Simulation summary

| Formula | Case | Method | GeH₂ displacement along the outward normal at t = 241.94 fs [Å] | GeH₂ displacement along the outward normal at t = 303.91 fs [Å] | GeH₂ displacement along the outward normal at t = 371.77 fs [Å] | GeH₂ displacement along the outward normal at t = 445.34 fs [Å] | GeH₂ displacement along the outward normal at t = 515.44 fs [Å] |
|---|---|---|---|---|---|---|---|
| Si0.5Ge0.5(100)-(2×1), with one H on each dimer atom, then modified (added HCl: 4.9 per nm²) | recoil ejection of GeH2 from the surface, kick along the outward normal to the group GeH2 as a whole, which has 1 Ge-Si and 1 Ge-Ge bonds to the surface and whose Ge lies 3.36 Å below the highest atom, 1.22 nm² cell at 0 K, one trajectory after a recoil of 5.831 eV | r2SCAN molecular dynamics | 3.51 | 4 | 4.5 | 5.01 | 5.5 |